Simulation summary

| crystal | space group | case | functional | remark | result |
|---|---|---|---|---|---|
| a single Ir adatom on Mo(110) under 1.5% of biaxial compression | - | - | RPBE | the same calculation in r2SCAN+rVV10 missed its lab check on metal adatoms | adsorption energy referenced to the isolated gas-phase atom (negative if bound) -6.682 eV |
| SiCl3N(CH3)2 on the Co/Si-terminated (110) surface of CoSi2 | - | - | rev-vdW-DF2 | this method missed its lab check on binding energies | G_ads (harmonic), 10 Pa, 200 °C 0.63 eV; G_ads (harmonic), 10 Pa, 300 °C 0.90 eV; G_ads (harmonic), 10 Pa, 400 °C 1.16 eV |
| fluorine-terminated silicon (110) with one Si-F bond per top-layer atom | - | etch step (*Si)(*SiF)SiF2 + HF(g) → (*SiF)SiF3 + *SiH (HF breaking the Si-Si back bond; once the site has reacted with 1 F2), A_cell = 1.25 nm² | transition-state theory on r2SCAN+rVV10 | this method missed its lab check on barriers | log10 of the elementary-step rate per free surface site in s⁻¹ from the gas at p = 1 Torr and T = 25 °C -15.3; log10 of the elementary-step rate per free surface site in s⁻¹ from the gas at p = 1 Torr and T = 250 °C -7.8; log10 of the elementary-step rate per free surface site in s⁻¹ from the gas at p = 1 Torr and T = 600 °C -3.6; log₁₀ of the surface reaction rate constant k (s⁻¹) from the adsorbed state at 25 °C -11.0; log₁₀ of the surface reaction rate constant k (s⁻¹) from the adsorbed state at 250 °C -1.4; log₁₀ of the surface reaction rate constant k (s⁻¹) from the adsorbed state at 600 °C 3.7 |
| Pt2 cluster adsorbed on clean MgO(100) | - | adsorbed without reacting with the surface | rev-vdW-DF2 | the same calculation in r2SCAN+rVV10 missed its lab check | energy of the heaped or upright form less the flat-lying form -0.19 eV |
| one V atom on free-standing 1H-MoS2 single layer with one column of S (upper and lower) substituted by O | - | adsorption minimum, periodically repeated 81-atom sheet | r2SCAN+rVV10 | - | HOMO energy relative to the vacuum level on the atom's side -4.96 eV; ε_LUMO relative to E_vac on the atom's side -4.52 eV |
| O vacancy near the amorphous ZrO2/amorphous Al2O3 interface | - | distance to interface 2 = 0.6 Å, in a-ZrO2, nearest neighbors 1 × Al, 3 × Zr | TASK | one site in one model; a nearby site is lower; a lower state of another sort isn't counted; a lower structure may be missing; the same calculation in HSE06 missed its lab check | ε(+2/0) − E_VBM, a-ZrO2 3.07 eV |
| α-cristobalite SiO2(101) with 4.9 single silanols per nm² | - | O atom (in C2HO3Ru; bonded to C; one of 2 alike) of the adsorbed product of the step O-Ru(C5H5)(CO)2* + H2O → O-Ru(OH)(CO)2* + CpH (earlier: RuCpEt(CO)2 binds at O-H and loses Et as C2H6), coverage 0.61 per nm² | PBEsol ΔSCF on r2SCAN+rVV10 geometries | not checked against measurements; the product may have lower forms | core-level O 1s binding-energy shift (relative to O bonded to C in gaseous RuCpEt(CO)2) 1.12 eV |
| bare Ge(001)-2×1 surface | - | reaction PH3(g) → PH2* + H* (dissociative adsorption) at neighbouring atoms of two dimers in one row (bare Ge and bare Ge), in-plane supercell area 2.56 nm² | rev-vdW-DF2//r2SCAN+rVV10 | r2SCAN+rVV10 missed its lab check on barriers | activation barrier from the adsorbed state 0.66 eV; ΔE‡ measured from the infinitely separated reactants -0.17 eV; reverse activation energy 0.85 eV |
| SF4 adsorbed on amorphous Al2O3 with 7.2 OH per nm² | - | coverage 0.90 per nm², intact | RPBE-D3//r2SCAN+rVV10 | not checked against measurements; partly dissociated, with a bond stretched by over 18%; one small patch, and a learned potential made the glass; the surface is metastable, as it has a lower form; at best metastable, as a reacted form is lower in r2SCAN+rVV10 | adsorption energy (negative if bound) -0.71 eV |
| gaseous AlH2(NHMe) | - | name: dihydrido(methylamido)aluminium | ωB97M-V//ωB97X-D3(BJ) | - | N 2p weight in the hole orbital created by vertical ionization 77 %; H 1s weight in the hole orbital created by vertical ionization 11 %; Al 3p weight in the hole orbital created by vertical ionization 7 %; root-mean-square (RMS) radius of the orbital from which the electron is removed in vertical ionization 1.4 angstrom |
| cubic GaP (gallium phosphide) | F-43m, No. 216 | full screw dislocation, Burgers vector 1/2⟨110⟩, line along ⟨110⟩, core structure: glide set, reconstructed with a double period, dipole array with cores 19 Å apart | HSE06 on r2SCAN geometries | the same calculation in r2SCAN missed its lab check; the lowest core is split in two, so its energy depends on the cell | excess core energy per unit length over the most stable r2SCAN core structure 0.019 eV/Å |
| calcium-doped Hf0.5Zr0.5O2 in the polar Pca2_1 phase, Ca on 3.12% of cation sites with compensating V_O on 1.56% of O sites | - | (001) film with εxx = εyy = -2% in the film plane, one Zr16Hf15CaO63 SQS supercell, all polar units switched together via the tetragonal phase | r2SCAN | not checked against measurements | ferroelectric switching barrier 51.5 meV per formula unit; ΔE(reversed − initial), same dopant site occupancy 20.9 meV per formula unit; ferroelectric polarization Ps along c, half of the total reversal 2P_s 53.3 μC/cm² |